DFT results

Within r²SCAN ΔSCF on r²SCAN+rVV10 geometries, a surface Cu atom (bonded to H and O, and to Si of the adsorbate; 0.6 Å below the adsorbate-free surface's top heavy atom; one of 2 alike) beside reacted Si2H6 (split into SiH3 (on Cu and O) and SiH3 (on Cu)) on clean Cu2O(111) slab (coverage = 0.81/nm2) (remark: its lab check passed, but had no case like this; another termination may be more stable; the surface is metastable, as it has a lower form; includes a rearrangement of the slab; other products may be lower; less sure for a transition metal in a compound) is found to have a Cu 2p3/2 binding energy shift relative to the substrate peak of 0.90 eV, an initial-state contribution to the Cu 2p3/2 core-level shift relative to the substrate peak of 0.64 eV and a core-hole screening contribution to the Cu 2p3/2 BE shift relative to the substrate signal of 0.26 eV.